Computed values

Calculations on Zr3In2Ga (No. 123) (ε = -2.25% along [100], all other strain components zero) with GAM yield a density of states within about 0.2 eV of the Fermi level of 0.798 states/eV per atom, an energy relative to the unstrained cell of 7.285 meV/atom and a uniaxial stress, positive in tension of -4.454 GPa. Calculations on Pt2SeO (No. 123) with DFT-LDA yield a density of states within about 0.2 eV of the Fermi level of 0.630 states/eV per atom and a mean Fermi velocity of 7.155 10⁵ m/s. Calculations on ZrTaSTe3 (P3m1) with MS-PBEl yield a density of states within about 0.2 eV of the Fermi level of 0.630 states/eV per atom. Calculations on PdO2F5 (No. 1) (ε = +2.4% along [001], all other strain components zero) with DFT-LDA yield a density of states within about 0.2 eV of the Fermi level of 0.687 states/eV per atom. With MS-PBEl, we obtain for IrPtAg2Al4 (P4mm) (+3% uniaxial strain along [100]) a density of states within about 0.2 eV of the Fermi level of 0.312 states/eV per atom, an energy relative to the unstrained cell of 1.347 meV/atom and a uniaxial stress, positive in tension of 0.881 GPa. With optPBE-vdW, we obtain for ZnSbAs (P3m1) (-4.5% biaxial strain in the (0001) plane) a density of states within about 0.2 eV of the Fermi level of 0.363 states/eV per atom, a mean Fermi velocity of 9.493 10⁵ m/s, an energy relative to the unstrained cell of 27.73 meV/atom and a mean in-plane stress, positive in tension of -4.486 GPa. Calculations on Ti3IrN (Pm-3m) with r2SCAN-L yield a density of states within about 0.2 eV of the Fermi level of 0.734 states/eV per atom. Calculations on Zr2CrAu (P4/mmm) (on the lattice of Zr2MoAu) with DFT (r2SCAN) yield a density of states within about 0.2 eV of the Fermi level of 0.901 states/eV per atom and a mean Fermi velocity of 3.301 10⁵ m/s. Calculations on Ag2MoBr6 (No. 148) with vdW-DF-C09 yield a density of states within about 0.2 eV of the Fermi level of 0.528 states/eV per atom, a spin polarisation near the Fermi level of 99.58 % and a largest spin moment on one atom of 1.813 μB. Calculations on Sr2RuCuZn6 (No. 12) (+2% (001) biaxial strain) with hybrid DFT (HSE06) yield a density of states within about 0.2 eV of the Fermi level of 0.307 states/eV per atom, an energy relative to the unstrained cell of 2.828 meV/atom and a mean in-plane stress, positive in tension of 1.046 GPa. Calculations on Pt3Ni3GeSi2 (No. 119) (at 2 GPa) with DFT (r2SCAN) yield a density of states within about 0.2 eV of the Fermi level of 0.313 states/eV per atom. Calculations on SrPdCu4 (No. 187) with BLYP (remark: doubtful: the k-mesh, or the interpolation on it, may be too coarse) yield a density of states within about 0.2 eV of the Fermi level of 0.280 states/eV per atom. Calculations on Nb (Fd-3m) with TM yield a density of states within about 0.2 eV of the Fermi level of 1.015 states/eV per atom. Calculations on ordered Sn2Ge0.5Si0.5C (No. 6) (uniaxially strained by +4.5% along [100]) with DFT (r2SCAN) yield a density of states within about 0.2 eV of the Fermi level of 0.225 states/eV per atom, an energy relative to the unstrained cell of 17.76 meV/atom and a uniaxial stress, positive in tension of 5.455 GPa. With optB86b-vdW, we obtain for PdAu2Zn5 (No. 139) (at 8 GPa) a density of states within about 0.2 eV of the Fermi level of 0.210 states/eV per atom. With optPBE-vdW, we obtain for CeLi2In (No. 225) a density of states within about 0.2 eV of the Fermi level of 1.873 states/eV per atom, a mean Fermi velocity of 0.625 10⁵ m/s, a spin polarisation near the Fermi level of 85.68 % and a largest spin moment on one atom of 0.931 μB. With BEEF-vdW, we obtain for Ta2W3Co4 (No. 164) a density of states within about 0.2 eV of the Fermi level of 0.862 states/eV per atom, a spin polarisation near the Fermi level of -5.84 % and a largest spin moment on one atom of 1.533 μB. With HSE12, we obtain for Ta3W3Ti2 (No. 71) a density of states within about 0.2 eV of the Fermi level of 0.612 states/eV per atom. Calculations on NiCuAl2 (No. 123) (under biaxial strain of +2% in the (001) plane, other dimensions fixed) with LAK yield a density of states within about 0.2 eV of the Fermi level of 0.239 states/eV per atom and a mean Fermi velocity of 9.096 10⁵ m/s. With SCAN, we obtain for WAlO4 (No. 65) (+0.75% (001) biaxial strain) a density of states within about 0.2 eV of the Fermi level of 0.150 states/eV per atom. Calculations on YIrGe2 (No. 63) (at 6 GPa) with r2SCAN+SOC yield a density of states within about 0.2 eV of the Fermi level of 0.383 states/eV per atom. Calculations on CuZrP2 (No. 129) (at 1.5 GPa) with mBEEF yield a density of states within about 0.2 eV of the Fermi level of 0.305 states/eV per atom. With HSE06+D3(BJ), we obtain for ordered Zr0.5Ti0.5Te2 (No. 10) (uniaxially strained by +1% along [001]) a density of states within about 0.2 eV of the Fermi level of 0.195 states/eV per atom. Calculations on CrAg2 (No. 63) (constrained to the CrPt2 lattice) with DFT (PBEsol) yield a density of states within about 0.2 eV of the Fermi level of 0.709 states/eV per atom, a spin polarisation near the Fermi level of 35.66 % and a largest spin moment on one atom of 3.336 μB.